Computed values

Al2SbP (space group I-42d), holes | HSE06+SOC | highest power factor over relaxation time (with a coefficient of at least 100 microvolt per K, 300 K): 10 ×10¹⁰ W/(m K² s)
Zn2GeSiAs4 (space group I-4), conduction electrons | r²SCAN+SOC (remark: The undoped crystal's own electrons and holes change the coefficient by 10 μV/K or more up to 10¹⁸ per cm³ at 900 K, and the second set's often at heavier doping and lower temperature too. Those values hang on the gap, and on giving electrons and holes the same relaxation time. r2SCAN usually makes a gap too narrow. HSE06 gives these bands a gap of 1.34 eV) | highest power factor over relaxation time (300 K): 7.6 ×10¹⁰ W/(m K² s) | highest power factor over relaxation time (600 K): 27 ×10¹⁰ W/(m K² s) | highest power factor over relaxation time (900 K): 52 ×10¹⁰ W/(m K² s)
GaCuCl4 (space group P-42c), p-type transport | HSE06+SOC (remark: The holes are so heavy that they may hop rather than move in bands, which the calculation assumes) | highest power factor over relaxation time (300 K): 5.3 ×10¹⁰ W/(m K² s) | highest power factor over relaxation time (600 K): 6.7 ×10¹⁰ W/(m K² s) | highest power factor over relaxation time (900 K): 6.3 ×10¹⁰ W/(m K² s)
FeMg2BaH8 (space group P-3m1), p-type transport | r²SCAN+SOC (remark: The holes are so heavy that they may hop rather than move in bands, which the calculation assumes) | highest power factor over relaxation time (300 K): 17 ×10¹⁰ W/(m K² s) | highest power factor over relaxation time (600 K): 20 ×10¹⁰ W/(m K² s) | highest power factor over relaxation time (900 K): 20 ×10¹⁰ W/(m K² s)
GaHg2CuTe4 (space group I-42m), conduction electrons | r²SCAN+SOC (remark: The undoped crystal's own electrons and holes change the coefficient by 10 μV/K or more up to 10¹⁸ per cm³ at 300 K, up to 10¹⁸ at 600 K and up to 10¹⁹ at 900 K, and the second set's often at heavier doping and lower temperature too. Those values hang on the gap, and on giving electrons and holes the same relaxation time. r2SCAN usually makes a gap too narrow) | highest power factor over relaxation time (300 K): 0.62 ×10¹⁰ W/(m K² s) | highest power factor over relaxation time (600 K): 3.9 ×10¹⁰ W/(m K² s) | highest power factor over relaxation time (900 K): 12 ×10¹⁰ W/(m K² s)
VBiSrO5 (space group P-1), p-type transport | HSE06+SOC | highest power factor over relaxation time (300 K): 8.9 ×10¹⁰ W/(m K² s) | highest power factor over relaxation time (600 K): 18 ×10¹⁰ W/(m K² s) | highest power factor over relaxation time (900 K): 21 ×10¹⁰ W/(m K² s)
LaSb3O9 (space group Cmcm), conduction electrons | HSE06+SOC | highest power factor over relaxation time (300 K): 2.5 ×10¹⁰ W/(m K² s) | highest power factor over relaxation time (600 K): 7.0 ×10¹⁰ W/(m K² s) | highest power factor over relaxation time (900 K): 13 ×10¹⁰ W/(m K² s)
PdP2O6 (space group C2/c), p-type transport | r²SCAN+SOC (remark: The holes are so heavy that they may hop rather than move in bands, which the calculation assumes) | highest power factor over relaxation time (300 K): 11 ×10¹⁰ W/(m K² s) | highest power factor over relaxation time (600 K): 7.7 ×10¹⁰ W/(m K² s) | highest power factor over relaxation time (900 K): 5.7 ×10¹⁰ W/(m K² s)